When gas-phase MoO2(OH)2 fragmenting into MoO(OH)2 and atomic oxygen is calculated with PBE0-D3(BJ)//ωB97X-D3(BJ) (remark: not checked against measurements; a ground state's spin is unsure), the bond dissociation energy D_0 is 6.36 eV.
We ran DD-RSH-CAM on a titanium-on-tungsten substitution in 2H-WS2 in P63/mmc, #194 and found that its shortest Ti–S separation, defect charge 0 is 2.38 angstrom, its off-center displacement of Ti (charge state 0) is 0.01 angstrom, its shortest Ti–S separation, defect charge -1 is 2.38 angstrom, its off-center displacement of Ti (charge state -1) is 0.01 angstrom, its shortest Ti–S separation, defect charge -2 is 2.39 angstrom and its off-center displacement of Ti (charge state -2) is 0.02 angstrom.
We ran PBEsol on Al-doped antipolar orthorhombic Pbca ZrO2 with 6.25% Al on the cation sites and 1.56% charge-compensating O vacancies on the O sites (film constrained in plane to the (111) net of the polar phase, biaxially strained by 0%, own lowest-energy orientation, alloy modeled by one Zr30Al2O63 SQS) (remark: not checked against measurements) and found that its shortest edge length of the pseudo-cubic unit cell is 5.033 angstrom, its middle pseudocubic lattice parameter is 5.066 angstrom and its longest cell edge in the pseudocubic setting is 5.226 angstrom.
We ran HSE06-D3(BJ)//r2SCAN+rVV10 on the reaction Sc(CH3)3* → Sc vacancy + Sc(CH3)3(g) at a top Sc atom (originally bonded to 6 F) on ScF3(100) at its sixfold site (1.62 nm² cell) (remark: not checked against measurements; includes a rearrangement of the surface; the vacancy's form may be peculiar to r2SCAN+rVV10) and found that its energy to desorb the etch product is 4.37 eV.
When gaseous WSCl (name: chlorosulfidotungsten) is calculated with r2SCAN-D4//ωB97X-D3(BJ) (remark: not checked against measurements), the vertical IP is 8.91 eV, the first adiabatic ionization energy is 8.21 eV and the vertical electron affinity is 1.62 eV.
When the gas-phase reaction BiBr3 + H2O → BiBr2(OH) + HBr is calculated with r2SCAN-D4//ωB97M-V (remark: not checked against measurements; the saddle lies below the separated products; the barrier from the reactants' complex may be much higher), the ΔH^‡ at 298 K for one step, referenced to isolated reactants is 41.4 kJ mol⁻¹.
When a C atom (bonded to 3 H and O) of intact adsorbed SiMe3(OMe) on bare Ru(0001) (coverage 0.99 per nm²) is calculated with r2SCAN ΔSCF on r2SCAN+rVV10 geometries (remark: not checked against measurements), the core-level C 1s binding-energy shift (relative to C bonded to 3 H and O in gaseous SiMe3(OMe), after adding the adsorbate-free surface's work function) is -0.94 eV, the initial-state part of the C 1s shift (relative to C bonded to 3 H and O in gaseous SiMe3(OMe), after adding the adsorbate-free surface's work function) is 1.74 eV and the final-state (screening) part of the C 1s shift (relative to C bonded to 3 H and O in gaseous SiMe3(OMe), after adding the adsorbate-free surface's work function) is -2.68 eV.
When the gas-phase ion-pair formation e⁻ + Ru(CO)(CNMe) → Ru(CO)⁺ + CNMe⁻ (as loosely held pieces) + e⁻ (CNMe: methyl isocyanide) is calculated with PBE0-D3(BJ)//ωB97X-D3(BJ) (remark: not checked against measurements; a ground state's spin is unsure), the thermochemical threshold at 0 K is 9.75 eV.
We ran HSE06 on a gallium-on-silicon substitution in β-Si3N4 (minimum-energy configuration at every charge state) (remark: not checked against measurements) and found that its relaxation volume in charge state 0 is 6.9 Å³.
When an Ta atom dissolved interstitially in amorphous Ru50Ta50 (atom relaxed after insertion at the largest voids, unweighted mean over sites) is calculated with r2SCAN (remark: not checked against measurements; a learned potential made the glass), the incorporation energy with respect to bulk Ta is 0.68 eV and the E_sol at the saddle point of the easiest hop, referenced to bulk Ta is 1.97 eV.
We ran rev-vdW-DF2 on a layer of C(ads) on N-terminated ε-TaN(10-11) (supercell area of 1.12 nm²) (remark: the surface itself rearranges; lies above a mixture of thinner and denser layers in rev-vdW-DF2) and found that its work function at a coverage of 7.1 per nm² is 5.42 eV and its Δq_Bader per adsorbate (mean, negative for electron gain) at 7.1 nm⁻² is -0.46 e.
When a near-interface O vacancy with 2 N substituted for 2 O beside it, for amorphous Al2O3 on amorphous In3GaZn2O8 (0.4 Å deep in a-In3GaZn2O8, measured from interface 1) is calculated with TASK (remark: one site in one model; a metastable level in HSE06; the glass itself may hold the carrier; an unsure charge correction; the same calculation in HSE06 missed its lab check), the E(+4/+3) − EV, with EV of amorphous In3GaZn2O8 is 1.69 eV.
We ran RPBE on rescaled r2SCAN geometries on a free-standing 3.03 nm thick (110) film of Cu in Fm-3m (24 atomic layers, 300 K, current along [1-10]) (remark: not checked against measurements) and found that its G_ball/W (ΔEF = -0.2 eV) is 44.1 G₀/nm, its G_ball/W (ΔEF = -0.1 eV) is 44.1 G₀/nm, its G_ball/W (ΔEF = +0.1 eV) is 44.3 G₀/nm and its G_ball/W (ΔEF = +0.2 eV) is 45.2 G₀/nm.
When a surface Ru atom (bonded to H, 6 Al and 4 Ru; level with the adsorbate-free surface's top heavy atom; one of 2 alike) beside reacted HI (split into I (on Ru) and H (on Ru)) on bare RuAl(110) (coverage 1.00 per nm²) is calculated with PBEsol ΔSCF on r2SCAN+rVV10 geometries (remark: its lab check passed, but had no case like this; other products may be lower), the Ru 3d5/2 core-level shift with respect to the substrate line is -0.05 eV.
We ran HSE06 on oxygen vacancy (V_O) in amorphous indium gallium oxide with In:Ga = 3:1 (180-atom model no. 8) (remark: a learned potential made the glass; not checked against measurements; corrected for the glass's own relaxation) and found that its percolation threshold energy for long-range hopping above the most stable site, charge state +2 is 1.67 eV.
We ran ωB97M-V/SMD//B3LYP-D4 on the breaking of the silicon-silicon bond in Si(SiH3)2(OH)-SiH3 (a molecular model of silicon) by liquid water (in neat water with 3 additional explicit waters, associative route) (remark: this method missed its lab check) and found that its activation free energy at 25 °C (largest rise from the reactants or any earlier minimum) is 105.1 kJ mol⁻¹ and its log10 of the pseudo-first-order Eyring rate constant per bond in s⁻¹ at 25 °C in pure water is -5.6.
When the gas-phase ion-pair formation e⁻ + SiMe3(NEt2) → SiMe3⁻ + NEt2⁺ (rearranged) + e⁻ is calculated with B2GP-PLYP-D3(BJ)//ωB97X-D3(BJ) (remark: not checked against measurements), the thermochemical threshold at 0 K is 8.32 eV.
When a near-interface N dangling bond back-bonded to two Si and one Al for Si3N4 on polar Al0.25Ga0.75N faces (1.2 Å into the amorphous Si3N4 from interface 1, the metal face, (0001), of Al0.25Ga0.75N against Si3N4, total charge 0, reaction: N• + H2 → N-H + H) is calculated with HSE06 (remark: one path at one site in one model; the released atom ends up bonded, not free; an end point may not be fully relaxed; more than one step, with one saddle converged; the path dips below its end; not checked against measurements), the reverse reaction barrier is 0.71 eV.
We ran r2SCAN on charge-compensated Y/Sc co-doped polar orthorhombic HfO2 (Pca2_1) with Y on 6.25% and Sc on 6.25% of cation sites and vacancies on 3.12% of O sites (cell and ions relaxed to zero stress, single Hf28Y2Sc2O62 SQS cell) (remark: not checked against measurements) and found that its one third of the trace of the optical dielectric tensor is 4.60.
We ran DD-PBE0 on HSE06 geometries on the complex formed by a phosphorus monovacancy and a gallium monovacancy in zinc-blende GaP in F-43m, #216 (charge +1, spin 1/2, about Cs symmetry, nucleus: P with 3 Ga at 2.35 Å, with the most spin) and found that its net unpaired spin inside the atomic Voronoi polyhedron is 0.526 electrons.
When the ligand transfer F* + BCl3 → Cl* + BFCl2, which hands Cl to a top Hf atom (originally bonded to 5 F and 3 O) on fluorinated monoclinic HfO2(-111), with 18.3 F per nm² (1.31 nm² cell) is calculated with r2SCAN+rVV10 (remark: a surface atom is also pulled from its site; the product has a lower form; the starting site has a lower form; the surface is metastable, as it has a lower form), the new chlorine–hafnium bond length in the product is 2.29 angstrom.
When Ti(NH2)(HF)F3* dissociation into Ti(NH2)F3* and HF* on the N/Ti-terminated TiN(100) surface is calculated with harmonic transition-state theory on RPBE//rev-vdW-DF2 (remark: freeing the products takes more than this barrier; a reactant or product has no intact minimum), the log10 kf(200 °C) in s⁻¹ is 12.4, the log10 kf(300 °C) in s⁻¹ is 12.5 and the log10 kf(400 °C) in s⁻¹ is 12.5.
When interstitial H in amorphous In-Ga-Zn-O with an In:Ga:Zn atomic ratio of 5:1:6 (162-atom model no. 1) is calculated with r2SCAN (remark: a learned potential made the glass; not checked against measurements), the mean energy over all O sites relative to the most stable form found, charge +1 is 0.78 eV and the energy standard deviation across all O sites, charge +1 is 0.39 eV.
We ran r2SCAN on r2SCAN+rVV10 geometries on a surface Si atom (bonded to 4 Ni and Si, and to Cl of the adsorbate; 0.1 Å above the adsorbate-free surface's top heavy atom) beside intact adsorbed MoOCl4 on bare NiSi(010), in the setting Pnma, whose b is the shortest axis (coverage 0.89 per nm²) (remark: the thin slab distorts; the surface is metastable, as it has a lower form; at best metastable, as a reacted form is lower) and found that its atoms-in-molecules (AIM) charge on Si in the ground state is 0.76 e and its QTAIM charge of Si in the presence of the core hole, including the hole's charge is -0.03 e.